Calculated properties

Task: estimate the r²SCAN+rVV10 result for a shorted capacitor of monoclinic (P21/c) ZrO2 (001) between Si-ended CoSi2(001) electrodes (8 cation planes thick, clamped to the polar phase's lattice, twofold axis a along the polar phase's long axis, fluorite-type CoSi2 strained to fit the film, abrupt single-domain model, at the narrower of its two interfaces) (remark: not checked against measurements; the film reconstructed here).
Answer: number of contacts from film O to electrode Si, normalized by interface area 7.5 per nm², min. contact length (film O to electrode Si) 1.70 Å, mean contact distance between the film's oxygen and the electrode's silicon atoms 1.72 Å, number of contacts from film Zr to electrode Si, normalized by interface area 26.3 per nm², min. contact length (film Zr to electrode Si) 2.97 Å and mean contact distance between the film's zirconium and the electrode's silicon atoms 3.15 Å

Q: What does r²SCAN+rVV10 give for the short-circuited CoSi<sub>2</sub>/o-HfO<sub>2</sub>/CoSi<sub>2</sub> heterostructure (polar Pca2_1 phase, Si-terminated electrodes, all layers (001)-oriented) (8 cation planes thick, fluorite-type CoSi2 strained to fit the film, abrupt single-domain model, polarization counted from cubic fluorite, at the interface that the polarization points away from) (remark: not checked against measurements; the electrode is strained by up to 5.6%)?
A: The number of contacts from film O to electrode Si, normalized by interface area is 7.6 per nm², the min. contact length (film O to electrode Si) is 1.68 Å, the mean contact distance between the film's oxygen and the electrode's silicon atoms is 1.68 Å, the number of contacts from film Hf to electrode Si, normalized by interface area is 22.9 per nm², the min. contact length (film Hf to electrode Si) is 3.14 Å and the mean contact distance between the film's hafnium and the electrode's silicon atoms is 3.30 Å.